First-principles data

| Formula | Theory | Valence band offset (film relative to the substrate) [eV] | Conduction band offset (film relative to the substrate) [eV] |
|---|---|---|---|
| SnO2(101) deposited on Ca2SnO4(010), fit 3 | r2SCAN+rVV10 with HSE06 band edges | -0.187 | -1.81 |